Calculations on a C atom (in C9H21O3Ti; bonded to H, O and 2 C; one of 3 alike) of the adsorbed product of the step O-H* + Ti(OiPr)4 → O-Ti(OiPr)3* + iPrOH on hydroxylated monoclinic HfO2(001) surface (7.6 bridging OH/nm²) (0.95 nm⁻² coverage) with HSE06 ΔSCF on r²SCAN+rVV10 geometries (remark: not checked against measurements; the product may have lower forms) yield a core-level C 1s binding-energy shift (relative to C bonded to H, O and 2 C in gaseous Ti(OiPr)4) of -0.33 eV. Calculations on a C atom (in C10H10O3Sc; bonded to H and 2 C; C-C 1.35 to 1.47 Å) of the adsorbed product of the step O-Sc(C5H5)2* + O3 → O-Sc(C5H5)(C5H5O3)* (earlier: ScCp3 binds at O-H and loses Cp as CpH) on (101) surface of α-cristobalite SiO2 with a single-silanol density of 4.9 nm⁻² (0.61 nm⁻² coverage) with HSE06 ΔSCF on r²SCAN+rVV10 geometries (remark: not checked against measurements; the product may have lower forms) yield a core-level C 1s binding-energy shift (relative to C bonded to H, 2 C and Sc in gaseous ScCp3) of 0.32 eV.